- Sn2RuNiSr [P4/nmm, No. 129]: PET-OMat-S (machine-learned potential) (remark: without LO-TO splitting) highest-frequency Γ mode without LO–TO splitting 201 cm⁻¹
- PdNiSe2 [Pnnm, No. 58]: MACE-MPA-0 (machine-learned potential) (remark: without LO-TO splitting) highest-frequency Γ mode without LO–TO splitting 199 cm⁻¹
- MgCd3SeTe3 [P3m1]: DFT (PBEsol) (remark: without LO-TO splitting) highest-frequency Γ mode without LO–TO splitting 263 cm⁻¹
- Sn6AgCo [R-3, No. 148]: DFT (PBEsol) (remark: without LO-TO splitting) highest-frequency Γ mode without LO–TO splitting 255 cm⁻¹
- ZnPdLa2O6 [R-3, No. 148]: MACE-MPA-0 (machine-learned potential) (remark: without LO-TO splitting) highest-frequency Γ mode without LO–TO splitting 548 cm⁻¹
- ordered CaMg0.5Cd1.5Ag2 [P-4m2, No. 115]: hybrid DFT (HSE06) (remark: without LO-TO splitting) highest-frequency Γ mode without LO–TO splitting 207 cm⁻¹
- Al2CuAu6 [C2/m, No. 12]: EAM (force field) (remark: without LO-TO splitting) highest-frequency Γ mode without LO–TO splitting 236 cm⁻¹
- Ta5Sb [P-62m]: DFT (PBEsol) (remark: without LO-TO splitting) highest-frequency Γ mode without LO–TO splitting 186 cm⁻¹